DFT results

Task: estimate the HSE result for SrCuBSe3 (space group P63/m).
Answer: electronic dielectric constant 4.67, lowest optical phonon frequency ω_opt(Γ) 14 1/cm and maximum zone-center phonon frequency with LO-TO splitting 768 1/cm

Task: estimate the r²SCAN result for Zn2SiS2 (space group Imm2).
Answer: ρ_calc 3.74 g/cm3, energy above the convex hull of competing phases 124 meV/atom and E_coh 3.37 eV per atom